Simulation summary

one added water molecule (whole or as two hydroxyls) in amorphous In-Zn oxide (In:Zn = 2:1), at a site beside a void where it rests at charge 0 as two hydroxyls, with O bonded to In at 2.26 Å, In at 2.27 Å, In at 2.31 Å, and O bonded to Zn at 1.99 Å, In at 2.18 Å, Zn at 2.25 Å, Fermi level at the conduction band minimum, against water vapour by HSE06 (remark: a learned potential made the glass; not checked against measurements, and a related check on crystals missed; without dispersion; one site in one model) -> formation energy in charge state 0 -1.61 eV
m-HfO<sub>2</sub>, Ba–Ta defect pair (BaHf–TaHf), net spin 1 μB at charge +2 and 0 μB at charge +1 by r²SCAN + one-dimensional multiphonon theory with HSE06 coupling (remark: one charge would lose its carrier to a band; the host also self-traps holes; from an extrapolated curve; such values missed their lab check badly, and real capture can be far faster) -> direct multiphonon hole capture cross-section at 300 K, charge state +1 2.3e-21 cm²
the aqueous oxidation of the Ge-H bond of GeH2(GeH3)-H (a cluster model of germanium) by H2O2 with F⁻, 3 further explicit waters, etchant at 1 mol/L, its parts already together, one-step oxidation by LC-ωPBE-D3(BJ)/SMD//B3LYP-D4 (remark: this method missed its lab check; B3LYP-D4 and ωB97M-V disagree, so the saddle may be misplaced; ωB97M-V's barriers for Ge and SiGe are far above those from measured etch rates) -> free energy of activation ΔG<sub>act</sub> (25 °C, max. rise from reactants or any prior minimum) 191.9 kJ mol⁻¹, log10 k (Eyring, per bond, k in s⁻¹, 25 °C, 1 M preassociated etchant) -20.8
amorphous HfO2 on monolayer WSe2, Hf atom (bonded to 6 O at 1.94 to 2.55 Å; 1.9 Å from the defect's centre; 2.4 Å into the amorphous HfO2 from the interface) at an O vacancy (charge 0; 4.2 Å into the amorphous HfO2 from the interface) in a stack by r²SCAN ΔSCF on HSE06+D3(BJ) geometries (remark: atoms' shifts narrowly missed their lab check; one small model of the interface; the frozen core made Hf's shifts 21% too large in test molecules) -> Hf 4f binding energy shift relative to the average inside the defect-free amorphous HfO<sub>2</sub> -0.84 eV
homogeneous gas reaction RuCl₂(CO)₃ + CH₃ → RuCl(CO)₃ + CH₃Cl (abstraction route) by transition-state theory with Eckart tunneling on r²SCAN-D4//ωB97X-D3(BJ) (ωB97X-V for some structures) (remark: not checked against measurements) -> log₁₀ of the rate coefficient in cm³ molecule⁻¹ s⁻¹ at 100 °C in the high-pressure limit -16.4, log₁₀ of the rate coefficient in cm³ molecule⁻¹ s⁻¹ at 200 °C in the high-pressure limit -15.8, log₁₀ of the rate coefficient in cm³ molecule⁻¹ s⁻¹ at 300 °C in the high-pressure limit -15.3, log₁₀ of the rate coefficient in cm³ molecule⁻¹ s⁻¹ at 400 °C in the high-pressure limit -15.0
AbC/AcB structure of antiparallel (AP) bilayer MgCl<sub>2</sub>, sites lettered from the bottom, anions in capitals by r²SCAN+rVV10 (remark: not checked against measurements; the conduction edge is a shallow state that may depend on the vacuum's width) -> energy of the conduction band bottom at the zone centre with the top-side vacuum level set to zero -1.766 eV, proportion of the conduction-band-edge state localised in layer 1 from the bottom 51 %, proportion of the conduction-band-edge state localised in layer 2 from the bottom 49 %
HfO<sub>4</sub>Zr (#7), Y–Y defect pair (YZr–YZr), polar orthorhombic phase, Hf and Zr in alternate (001) planes, charge -1, spin 1/2, about C1 symmetry, nucleus: Y with 8 O at 2.15 to 3.05 Å, part of the defect, 2.4 Å from the atom with the most spin by DD-PBE0 on HSE06 geometries (remark: this charge is never the stable one; the isotropic part lacks core polarization) -> ⁸⁹Y isotropic hyperfine coupling constant 1.06 MHz, anisotropic ⁸⁹Y hyperfine parameter b (A∥ = a + 2b) -0.60 MHz
amorphous Ga-Zn-O with Ga:Zn = 1:2, nearest metal to an H on metal at interstitial H (charge -1) by HSE06 ΔSCF on r²SCAN geometries (remark: not checked against measurements; a learned potential made the glass; without the cell's charged background, about 0.2 eV higher per unit of positive charge; some sites include a lasting rearrangement of the glass; most sites probably have a lower form) -> average Ga 2p chemical shift at 7 gallium sites from the mean gallium binding energy in the defect-free film -0.15 eV, Ga 2p CLS (min. of 7 Ga sites, site BE minus average Ga BE in the defect-free film) -0.55 eV, Ga 2p core-level binding energy shift relative to the Ga average in the defect-free film (maximum over 7 sites where the atom is Ga) 0.14 eV, average Zn 2p chemical shift at 22 zinc sites from the mean zinc binding energy in the defect-free film -0.04 eV, Zn 2p CLS (min. of 22 Zn sites, site BE minus average Zn BE in the defect-free film) -0.44 eV, Zn 2p core-level binding energy shift relative to the Zn average in the defect-free film (maximum over 22 sites where the atom is Zn) 0.48 eV
a-InGaZnO (In:Ga:Zn = 2:1:3), O atom (bonded to 2 Ga and 1 Zn; to 1 Ga and 2 Zn without the defect; 3.64 Å from the defect) at an O vacancy holding one H (charge +1; as H on metal; the missing O was bonded to 1 In, 1 Ga and 1 Zn; nearest metals Zn at 1.9 Å, In at 2.2 Å, In at 3.0 Å, Zn at 3.1 Å and Zn at 3.1 Å) by LAK on r²SCAN geometries (remark: such values missed their lab check; a learned potential made the glass; includes a lasting rearrangement of the glass) -> ¹⁷O C_Q 5.39 MHz
α-quartz O<sub>2</sub>Si (#154), P–H defect pair (P<sub>Si</sub>–H<sub>i</sub>), net spin 1 μB at charge -1 and 0 μB at charge -2, in a metastable form at charge -1 by HSE06 (remark: one charge is never the lowest (negative U); the pair isn't bound at some charges; such values missed their lab check) -> spectral width of the emission at T = 0 K (e⁻ capture, initial q = -1) 0.65 eV, free-to-bound emission linewidth at 0 K (hole capture in charge state -2) 0.60 eV
AlN, Be–Sc defect pair (BeAl–ScAl), charge 0, spin 1/2, about C1 symmetry, nucleus: Al with 4 N at 1.87 to 1.90 Å, 1.88 Å from the atom with the most spin, the lower in isotropic coupling's size of 2 such by PBEsol on HSE06 geometries (remark: the isotropic part lacks core polarization) -> isotropic component of the aluminum-27 hyperfine interaction -21.5 MHz, ²⁷Al anisotropic hyperfine constant b (A∥ = a + 2b) 0.81 MHz
amorphous In-Ga-O with In:Ga = 1:2, O atom (bonded to 1 In and 2 Ga at 1.83 to 2.12 Å), defect-free, quenched sample 6 by r2SCAN (remark: such values missed their lab check; a learned potential made the glass) -> ¹⁷O C_Q 4.74 MHz, asymmetry parameter of the nuclear quadrupole interaction 0.60
surface reaction RuCl₄* + AlH₃* ⟶ AlH₃Cl* + RuCl₃* on the Al/Ru-terminated RuAl(110) slab by rev-vdW-DF2 (remark: this method missed its lab check; only an estimate, as no saddle converged; further bonds break past the saddle) -> ΔE‡ from the separately adsorbed reactants 0.98 eV
Tl-substituted 4H-SiC (P63mc, 2.78% of C atoms replaced, dopant density 1.3×10²¹ cm⁻³), periodic array of neutral dopants, site beside 4 Si (hexagonal), at the undoped r2SCAN lattice, site symmetry 3m, no spin-orbit coupling by LAK on r²SCAN geometries (remark: not checked against measurements; another form is close in energy, and other methods may prefer it) -> theoretical minority-channel Tl p gap-level centroid, E − E<sub>VBM</sub> 1.89 eV, theoretical onset of the minority-spin Tl p-derived gap state above the VBM 1.33 eV, theoretical upper edge of the minority-spin Tl p in-gap level relative to the VBM 2.64 eV, filling of the minority-spin Tl p level in the gap 69 %, Tl weight of the minority-spin Tl p gap level 31 %
Al(CH<sub>3</sub>)F on Al-terminated NiAl(100) by rev-vdW-DF2 -> net atoms-in-molecules (AIM) charge of the adsorbate -0.51 e, work-function difference between the surface with and without the adsorbate, one adsorbate per 1.0 nm² 0.14 eV, wavenumber of the stiffest harmonic adsorbate mode 3018 cm-1
2H-MoS<sub>2</sub>, F–H defect pair (F<sub>S</sub>–H<sub>i</sub>), 2H polytype, at the measured lattice, charge -1, Cs symmetry, local vibrational mode: the 3rd highest of 4 by PBEsol -> harmonic wavenumber ν̃ 799 cm-1
zinc-blende InP (F-43m), Be on In's site next to Se on P's site, in its lowest form at each charge by DD-r²SCAN -> V<sub>rel</sub> (q = 0) -17.0 Å3, rate of change of formation energy with (001) in-plane biaxial tensile strain at charge 0 69 meV/%, strain derivative of the defect formation energy for uniaxial stress along [110] (tensile strain positive), charge state 0, minimum over defect orientations 28 meV/%, dE_f/dε for uniaxial stress ∥ [110] (ε > 0 in tension, q = 0, max. over orientations) 40 meV/%
Si<sub>2</sub>W (#139), He interstitial migration, in the fastest direction, within the (001) plane, under 1 bar of He, as if the solution stayed dilute and no compound formed by RPBE + harmonic transition-state theory on rescaled r²SCAN geometries and vibrations (remark: not checked against measurements) -> log10 P (permeability in atoms/m/s, T = 100 °C) -69.2, log10 P (permeability in atoms/m/s, T = 400 °C) -31.2, log10 P (permeability in atoms/m/s, T = 800 °C) -13.5
GaP, O–O defect pair (OP–OP), charge -2, C1 symmetry, atom: the defect's O with the longer distance to its nearest Ga, with 3 Ga as neighbours by r2SCAN (remark: the cell may be too small) -> highest local vibrational mode (LVM) frequency with only this atom allowed to move 476 cm-1, ν̃_E (intermediate-stiffness axis, all other atoms fixed) 430 cm-1, single-atom vibrational frequency in the softest direction with all other atoms frozen 256 cm-1
F-doped amorphous In-Ga-O (one F_O, In:Ga = 3:1), at an O site originally bonded to Ga at 1.81 Å, Ga at 1.99 Å, In at 2.10 Å by HSE06 (relaxed in HSE06) (remark: a learned potential made the glass; not checked against measurements; one site in one model) -> Fermi level, counted upwards from the conduction band minimum, at which the ion takes two electrons and parts into a neutral O vacancy and a distant ion (charge +1) 0.73 eV
amorphous In-Ga oxide (In:Ga = 1:5), O atom (neighbours Ga at 1.83 Å (which has 5 O), Ga at 1.96 Å (5 O), In at 2.13 Å (6 O)), defect-free, quenched sample 7, 1 eV broadening, energy scale calibrated to ZnO's measured peak by r²SCAN with half a core hole (remark: not checked against measurements; a learned potential made the glass) -> X-ray absorption cross-section σ at O K-edge peak 1 of 3 1.24 Mb, absolute height of the 2nd of 3 peaks in the oxygen K-edge absorption spectrum 0.92 Mb, O K-edge NEXAFS cross section at the 3rd of 3 maxima 0.53 Mb
the aqueous cleavage of the Si-O bond of Si(CH3)2(OH)-OSi(OH)3 (a cluster model of a low-k organosilicate) by HF2⁻, 3 further explicit waters, etchant at 1 mol/L, an alternative to the lowest path found, direct path with no adduct by LC-ωPBE-D3(BJ)/SMD//B3LYP-D4 (remark: this method missed its lab check) -> free energy of activation ΔG<sub>act</sub> (25 °C, max. rise from reactants or any prior minimum) 89.0 kJ mol⁻¹
O3≡Si• dangling bond near the SiO<sub>2</sub>/Si<sub>0.75</sub>Ge<sub>0.25</sub>(110) interface, with the Si<sub>0.75</sub>Ge<sub>0.25</sub> pseudomorphically strained to Si, 4.3 Å into the amorphous SiO2 from interface 2, total charge 0, reaction: Si-H + HCl → Si-Cl + H2 by RPBE (remark: one path at one site in one model; the reactants have a lower arrangement; not checked against measurements) -> E<sub>rel</sub> of the initial state (ref. charge-neutral passivated site alone and free HCl) 1.99 eV
amorphous HfF<sub>4</sub> model, ligand transfer F* + SiBr4 → Br* + SiFBr3, which hands Br to a top Hf atom (originally bonded to 6 F), 1.39 nm² cell by rev-vdW-DF2//r²SCAN+rVV10 (remark: not checked against measurements; one site of one small amorphous model) -> pre-reaction adsorption energy, negative for a bound state -0.41 eV, energy of the separated products relative to the separated reactants -0.26 eV, E(adsorbed products) − E(separated reactants) -0.47 eV, product desorption energy 0.22 eV
near-interface Si vacancy in a pseudomorphic Si<sub>0.5</sub>Ge<sub>0.5</sub>/Si(001) heterostructure, 4.8 Å into the Si from interface 1, at a site bonded to 4 Si by HSE06 (remark: one site in one model; one charge is only metastable; this method missed its lab check) -> vertical charge transition level above the Si<sub>0.5</sub>Ge<sub>0.5</sub> VBM (charge +1 → 0) -0.13 eV, E<sub>relax</sub> after vertical transition (+1 → 0) 0.21 eV, mass-weighted distortion ΔQ (+1/0) 6.1 amu^½ Å
NNb (#187), In diffusion by exchange with a vacancy, on Nb's site, paired with a vacancy of Nb by RPBE on r²SCAN geometries (remark: not checked against measurements; activation energies built on it missed their lab check) -> migration energy in the (001) plane 2.95 eV, E<sub>m</sub> (3D), upper bound 3.19 eV, peak energy of the highest impurity–vacancy exchange step, measured from the most strongly bound impurity–vacancy pair 1.29 eV
amorphous phase of InGaZnO<sub>4</sub> (3 K/ps quench), In atom (bonded to 6 O at 2.07 to 2.27 Å), defect-free, quenched sample 6 by r2SCAN (remark: such values missed their lab check, which had only other elements; a learned potential made the glass; the sign means little, as η is near 1) -> ¹¹⁵In quadrupolar coupling constant C_Q 94 MHz, asymmetry parameter of the nuclear quadrupole interaction 0.94
gas-phase ion-pair formation e⁻ + VO(OEt)3 → VO(OEt)2⁻ + OEt⁺ (rearranged) + e⁻ by PBE0-D3(BJ)//ωB97X-D3(BJ) (remark: not checked against measurements) -> thermochemical threshold E<sub>th</sub>(0 K) 8.62 eV
c-In<sub>2</sub>O<sub>3</sub>, Mg–Sn defect pair (MgIn–SnIn), charge 0, on the In site with 6 O at 2.13 to 2.23 Å and the In site with 6 O at 2.18 Å, atom: O with 1 Sn at 2.07 Å, 2 In at 2.15 to 2.23 Å and 1 Mg at 2.30 Å, 2.1 Å from the defect by HSE06 ΔSCF on r²SCAN geometries (remark: such values missed their lab check) -> O 1s XPS chemical shift relative to the defect-free host 0.02 eV
Nb (Im-3m), Al on Nb's site at the 1/2⟨111⟩ screw dislocation, Burgers vector 1/2⟨111⟩, line along ⟨111⟩, one defect per 8.5 Å of line by r²SCAN on PBEsol geometries (remark: this method missed its lab check in other metals) -> binding energy to the dislocation (positive = attractive) 0.05 eV
tetragonal O<sub>3</sub>SrTi (#140), Os substitutional on Ti (OsTi), charge 0, spin 1, about C1 symmetry, nucleus: O with 1 Ti at 1.89 Å, 1 Os at 2.00 Å and 2 Sr at 2.69 to 2.70 Å, 2.0 Å from the atom with the most spin by HSE06 (remark: some of the distortion may be the host's own) -> a<sub>iso</sub>(¹⁷O) 0.07 MHz, ¹⁷O dipolar hyperfine coupling T (A∥ = a<sub>iso</sub> + 2T) -2.78 MHz, quadrupolar coupling constant χ of oxygen-17 -3.64 MHz, nuclear quadrupole coupling asymmetry η 0.16, Voronoi atomic spin population ρ 0.046 electrons, l = 1 component of the spin population in the atom's PAW sphere 0.023 electrons
a-InGaZnO (In:Ga:Zn = 1:4:1), O atom (bonded to 1 In, 1 Ga and 1 Zn; 2.82 Å from the defect) at an O vacancy holding one H (charge +1; as H on metal; the missing O was bonded to 3 Ga; nearest metals Ga at 1.8 Å, Ga at 2.0 Å, Ga at 2.5 Å, Ga at 3.4 Å and In at 3.6 Å) by r2SCAN (remark: such values missed their lab check; a learned potential made the glass) -> ¹⁷O C_Q 5.63 MHz, asymmetry parameter of the nuclear quadrupole interaction 0.84